We ran r2SCAN+rVV10 on HCOOH on the (001) face of fluorinated monoclinic HfO2 with 7.6 bridging F/nm² (coverage 0.95 per nm², intact) (remark: one of several forms of this termination; the surface is metastable, as it has a lower form) and found that its Bader net charge on the adsorbed molecule or its fragments is 0.01 e and its E_vac(after adsorption) − E_vac(before adsorption) is -0.52 eV.
When COOH adsorbed on θ-CuAl2(001) with Al termination is calculated with rev-vdW-DF2, the net adsorbate charge (Bader partitioning of the electron density) is -1.05 e, the change in work function due to adsorption of one adsorbate per 1.46 nm² is -0.25 eV and the highest adsorbate normal-mode frequency (harmonic approximation) is 3475 cm^-1.
When CH3N(C)CH2 adsorbed on Ni-terminated δ-Ni2Si(100) (axes b < a < c) is calculated with rev-vdW-DF2, the net adsorbate charge (Bader partitioning of the electron density) is -0.42 e, the change in work function due to adsorption of one adsorbate per 1.05 nm² is -0.53 eV and the highest adsorbate normal-mode frequency (harmonic approximation) is 3062 cm^-1.
We ran r2SCAN+rVV10 on B2H6 adsorbed on bare InP(110) (coverage 0.68 per nm², intact) and found that its Bader net charge on the adsorbed molecule or its fragments is -0.02 e and its E_vac(after adsorption) − E_vac(before adsorption) is -0.17 eV.
We ran rev-vdW-DF2 on the MoNCl4 adsorbate on the mixed molybdenum/nitrogen termination of beta-Mo2N(001) (remark: some starts fell apart, so it may be short-lived) and found that its net adsorbate charge (Bader partitioning of the electron density) is -1.54 e, its change in work function due to adsorption of one adsorbate per 1.08 nm² is 1.33 eV and its highest adsorbate normal-mode frequency (harmonic approximation) is 890 cm^-1.
When Ti(cyclo[CCHCHCHCHCH]) adsorbed on Si-terminated TiSi(210) (axes b < c < a) is calculated with rev-vdW-DF2, the net adsorbate charge (Bader partitioning of the electron density) is -0.57 e, the change in work function due to adsorption of one adsorbate per 0.97 nm² is -0.72 eV and the highest adsorbate normal-mode frequency (harmonic approximation) is 3109 cm^-1.
We ran r2SCAN+rVV10 on H2S on the bare (001) surface of TiSi2 in the C54 structure (coverage 0.64 per nm², intact) (remark: the thin slab distorts; the surface is metastable, as it has a lower form; at best metastable, as a reacted form is lower in r2SCAN+rVV10) and found that its Bader net charge on the adsorbed molecule or its fragments is -0.02 e and its change in work function on adsorption (ΔΦ) is -0.28 eV.
We ran rev-vdW-DF2 on cyclo[CCHCCHCH] adsorbed on N-terminated ε-TaN(10-11) and found that its net adsorbate charge (Bader partitioning of the electron density) is -1.61 e, its change in work function due to adsorption of one adsorbate per 1.12 nm² is 0.10 eV and its highest adsorbate normal-mode frequency (harmonic approximation) is 3125 cm^-1.
We ran rev-vdW-DF2 on CNH adsorbed on the Al-terminated Al3Ta(110) surface and found that its net adsorbate charge (Bader partitioning of the electron density) is -2.00 e, its change in work function due to adsorption of one adsorbate per 1.4 nm² is -0.09 eV and its highest adsorbate normal-mode frequency (harmonic approximation) is 3372 cm^-1.
We ran rev-vdW-DF2 on CH3CH(CH2)NC(CH3)O adsorbed on Co(0001) and found that its net adsorbate charge (Bader partitioning of the electron density) is -0.88 e, its change in work function due to adsorption of one adsorbate per 0.85 nm² is -1.38 eV and its highest adsorbate normal-mode frequency (harmonic approximation) is 3064 cm^-1.
When RuCpEt(CO)2 adsorbed on Si(100)-(2×1), with one H on each dimer atom (coverage 0.85 per nm², intact) is calculated with r2SCAN+rVV10, the Bader net charge on the adsorbed molecule or its fragments is -0.02 e and the E_vac(after adsorption) − E_vac(before adsorption) is -0.29 eV.
We ran r2SCAN+rVV10 on SiHMe3 adsorbed on amorphous SiO2 with 4.1 OH per nm² (coverage 0.69 per nm², intact) (remark: one small patch, and a learned potential made the glass; the surface is metastable, as it has a lower form) and found that its Bader net charge on the adsorbed molecule or its fragments is 0.03 e and its E_vac(after adsorption) − E_vac(before adsorption) is -0.06 eV.
When Si2 adsorbed on Rh(211) is calculated with rev-vdW-DF2 (remark: an adsorbate's atoms are at most weakly bonded to each other), the net adsorbate charge (Bader partitioning of the electron density) is 1.29 e, the change in work function due to adsorption of one adsorbate per 1.07 nm² is 0.03 eV and the highest adsorbate normal-mode frequency (harmonic approximation) is 290 cm^-1.
We ran rev-vdW-DF2 on CCCCC on the Al/Sc-terminated (111) surface of Al3Sc and found that its net adsorbate charge (Bader partitioning of the electron density) is -3.45 e, its change in work function due to adsorption of one adsorbate per 1.16 nm² is 0.15 eV and its highest adsorbate normal-mode frequency (harmonic approximation) is 1707 cm^-1.
When cyclo-C(CHCH)CCHCHCH adsorbed on Ir(211) is calculated with rev-vdW-DF2, the net adsorbate charge (Bader partitioning of the electron density) is -0.60 e, the change in work function due to adsorption of one adsorbate per 1.09 nm² is -0.82 eV and the highest adsorbate normal-mode frequency (harmonic approximation) is 3090 cm^-1.
When SiH(NMe2)3 adsorbed on Ru(0001), with a quarter layer of O in hcp hollows (2×2) (coverage 0.99 per nm², intact) is calculated with r2SCAN+rVV10 (remark: at best metastable, as a reacted form is lower in r2SCAN+rVV10), the Bader net charge on the adsorbed molecule or its fragments is 0.29 e and the change in work function on adsorption (ΔΦ) is -1.84 eV.